[PBE+D3(BJ)] diphosphorus trisulfide (space group C2/m, monoclinic): volumetric mass density = 2.813 g cm⁻³, mean nearest-neighbor separation = 2.195 Å, a = 12.61 Å, unit-cell parameter b = 3.380 Å, lattice parameter c = 8.768 Å, interaxial angle β in the conventional cell = 92.61 degrees
[DFT (PBEsol)] B2TaNbO8 (space group I-4m2, tetragonal) (remark: doubtful): average electron effective mass = 4.19 mₑ
[HSE06 hybrid DFT] KScO2 (space group R-3m), (11-20) surface, 9.6 Å film: calculated electronic band gap = 3.7 eV
[PET-MAD-S 1.6 (machine-learned potential)] GaAlP2 (space group P3m1), (11-20) surface, 3.9 Å film: specific surface energy = 0.7 J/m²
[PW91] (100)-oriented In2BAs3 surface (space group Imm2, orthorhombic), 7.8 Å thick film: calculated electronic band gap = 0.7 eV
[vdW-DF2] (0001)-oriented scandium sesquioxide surface (space group R-3c, rhombohedral), 4.7 Å thick film: EA = 1.7 eV
[PBEsol0] (100)-oriented lithium tetrathiophosphate surface (space group I-42m, tetragonal), 5.5 Å thick film: E_vac − E_VBM = 6.8 eV
[r2SCAN meta-GGA] CuSe2 (space group Pa-3), (001) surface, 6.0 Å film (remark: doubtful: it includes the strain energy of another functional's geometry): specific surface energy = 0.2 J/m²
[DFT (PBEsol)] (010)-oriented ordered WGe0.5Si1.5 surface (space group Amm2, orthorhombic), 4.6 Å thick film: average DOS within approximately ±0.2 eV of the Fermi level = 0.841 states/eV per atom
[DFT (PBEsol)] Co2ReWP2 (space group Pmn2_1, orthorhombic) (remark: doubtful: it includes the strain energy of another functional's geometry): enthalpy of formation = -0.4 eV per atom
[DFT (PBE)] Al5GaAs5P (space group Pmm2, orthorhombic): enthalpy of formation = -0.5 eV per atom
[DFT (PBEsol)] (0001)-oriented tin(IV) oxide surface (space group P3_121, trigonal), 6.3 Å thick film: specific surface energy = 0.9 J/m²